First-principles data

| formula | symmetry | system | theory | result |
|---|---|---|---|---|
| Mo3Pd intermetallic | Pm-3n, no. 223 | - | G₀W₀@r2SCAN | G0W0 electron lifetime at 2 eV 7.3 fs; mean free path for inelastic scattering of 2 eV electrons at the G0W0 level 2.72 nm; mean free path for inelastic scattering of 5 eV electrons at the G0W0 level 1.0 nm; G0W0 hole lifetime at 2 eV 5.6 fs; inelastic mean free path (IMFP) of 2 eV holes from G₀W₀ 1.9 nm |
| potassium bismuth oxide KBiO2 | C2/c, no. 15 | - | Boltzmann equation in r2SCAN | off-diagonal share of the lattice thermal conductivity at 300 K from r2SCAN Boltzmann transport 7.74 %; ratio of maximum to minimum directional lattice thermal conductivity at 300 K from the Boltzmann transport equation with the r2SCAN functional 3.12; smallest principal value of the lattice thermal conductivity tensor at 300 K from the Boltzmann transport equation with r²SCAN 1.24 W/m·K; average phonon broadening relative to mode frequency at 300 K from the BTE with the r2SCAN functional 4.17 %; Tr(κ_L)/3 at 300 K from DFT (r2SCAN) and the Boltzmann transport equation 2.36 W/m·K; mean phonon thermal conductivity κ_ph at 300 K and 20 nm grain size calculated with the r2SCAN functional 1.18 W/m·K |
| Sr3Pt4Cd7 intermetallic | C2/m, no. 12 | (001)-oriented surface | DFT (r2SCAN) | surface formation energy 0.69 J/m^2 |
| YPo | Fm-3m, no. 225 | - | DFT (r2SCAN) | net magnetization 0.00 μ_B/atom |
| SiSeS | P21/c, no. 14 | - | Boltzmann equation in r2SCAN+rVV10 | off-diagonal share of the lattice thermal conductivity at 300 K from r2SCAN Boltzmann transport 2.00 %; maximum-to-minimum directional phonon thermal conductivity ratio at 300 K from vdW-corrected r²SCAN 6.9; smallest principal value of the lattice thermal conductivity tensor at 300 K from the Boltzmann transport equation with r²SCAN 0.87 W/m·K; r2SCAN+vdW average phonon linewidth-to-frequency ratio at 300 K 1.0 %; Tr(κ_L)/3 at 300 K from DFT (r2SCAN) and the Boltzmann transport equation 3.27 W/m·K |
| praseodymium cobalt boride PrCo12B6 | R-3m, no. 166 | - | DFT (r2SCAN) | E_form -0.24 eV atom⁻¹ |
| scandium hafnium nitride ScHf3N4 | Pm-3m, no. 221 | - | DFT (r2SCAN) | mean atomic volume 11.5 Å³ per atom |
| hafnium niobium carbide HfNb5C5 | C2/m, no. 12 | - | r2SCAN, from the optical spectrum | Drude plasma frequency 3.55 eV |